{"compound": "4H-carborundum", "system": "Cl–vacancy complex (ClC–VC), C(h)–C(h) pair, M = 0 μB (q = +1), M = 1 μB (q = 0)", "method": "HISS", "ΔQ (+1/0) [amu^½ Å]": 1.53, "max. atomic displacement, +1/0 [Å]": 0.27}
{"compound": "wurtzite GaN", "space_group": "P63mc", "system": "vacancy of Ga, net spin 1 μB at charge -2 and 0 μB at charge -3", "method": "r2SCAN", "ΔQ (-2/-3) [amu^½ Å]": 1.38, "max. atomic displacement, -2/-3 [Å]": 0.08}
{"compound": "α-aluminum(III) oxide", "system": "Rh substituting for Al (RhAl), net magnetization 1 μB (q = -3), 0 μB (q = -4)", "method": "r2SCAN", "remark": "one charge is never the lowest (negative U); an unsure charge correction", "ΔQ (-3/-4) [amu^½ Å]": 4.27, "max. atomic displacement, -3/-4 [Å]": 0.36}
{"compound": "zinc-blende InP", "space_group": "F-43m", "system": "Ga on P's site, net spin 1 μB at charge -1 and 0 μB at charge -2", "method": "r2SCAN", "ΔQ (-1/-2) [amu^½ Å]": 3.17, "max. atomic displacement, -1/-2 [Å]": 0.12}
{"compound": "beta-Si3N4", "space_group": "P63/m", "system": "interstitial Au, net spin 0 μB at charge +1 and 1 μB at charge 0", "method": "r2SCAN", "ΔQ (+1/0) [amu^½ Å]": 1.37, "max. atomic displacement, +1/0 [Å]": 0.17}
{"compound": "baddeleyite-type hafnium(IV) oxide", "system": "Mo interstitial (Mo_i), net magnetization 1 μB (q = +5), 2 μB (q = +4)", "method": "r2SCAN", "remark": "the spin is unsure; an unsure charge correction", "ΔQ (+5/+4) [amu^½ Å]": 1.98, "max. atomic displacement, +5/+4 [Å]": 0.10}
{"compound": "α-quartz silicon(IV) oxide", "space_group": "P3221", "system": "Sb substituting for Si (SbSi), net magnetization 0 μB (q = +1), 1 μB (q = 0)", "method": "r2SCAN", "ΔQ (+1/0) [amu^½ Å]": 5.78, "max. atomic displacement, +1/0 [Å]": 0.71}
{"compound": "oxygen vacancy (V_O) close to the interface between amorphous ZrO2 and amorphous Al2O3", "system": "at a depth of 0.9 Å in amorphous Al2O3 from interface 1, with 2 Al and 1 Zr nearest neighbors", "method": "HSE06", "remark": "one site in one model; includes a wider rearrangement of the stack; not converged with the cell's size; a lower structure may be missing; this method missed its lab check; includes rebonding", "ΔQ (+2/0) [amu^½ Å]": 14.5}
{"compound": "monoclinic zirconium(IV) oxide", "space_group": "P21/c", "system": "Rh substituting for Zr (RhZr), net magnetization 0 μB (q = -1), 1 μB (q = -2)", "method": "HSE06", "remark": "one charge is never the lowest (negative U)", "ΔQ (-1/-2) [amu^½ Å]": 2.55, "max. atomic displacement, -1/-2 [Å]": 0.31}
{"compound": "CuAu-I ordered InGaAs2", "space_group": "P-4m2", "system": "vacancy of In, net spin 2 μB at charge -1 and 1 μB at charge -2", "method": "HISS", "ΔQ (-1/-2) [amu^½ Å]": 4.25, "max. atomic displacement, -1/-2 [Å]": 0.31}
{"compound": "interstitial H near the interface of amorphous Hf0.5Zr0.5O2 on amorphous SiO2", "system": "4.5 Å into the amorphous Hf0.5Zr0.5O2 from interface 1, bonded to 1 O at charge +2, bonded to 1 Hf + 1 Zr at charge -2", "method": "HSE06", "remark": "one site in one model; its depth differs with its charge; this method missed its lab check; includes rebonding", "ΔQ (+1/-1) [amu^½ Å]": 7.8}
{"compound": "c-elemental silicon", "system": "Mg interstitial (Mg_i), net magnetization 1 μB (q = +1), 0 μB (q = 0)", "method": "HSE06", "remark": "depends on the cell's size", "ΔQ (+1/0) [amu^½ Å]": 0.17, "max. atomic displacement, +1/0 [Å]": 0.01}